Simulation summary

Zn6InZr2 [P6/mmm, #191] | HSE06 (remark: doubtful: it includes the strain energy of another functional's geometry) | E_f -0.18 eV atom⁻¹
Al3In2N2Sb3 [R3m, #160] | r²SCAN | E_f 0.05 eV atom⁻¹